Computed values

Crystal  Space group  System  Method  Remark  Density of states within about 0.2 eV of the Fermi energy [states/eV per atom]
Hf3C2(11-20) surface  R-3m  8.2-Å-thick slab  DFT (PBEsol)  -  0.589
NbW4Mo  Amm2  (010) surface, 6.3 Å film  DFT (r2SCAN)  doubtful: the cells may differ in a second way, such as a distortion that only some of them made, so their differences needn't come from the stated change  0.839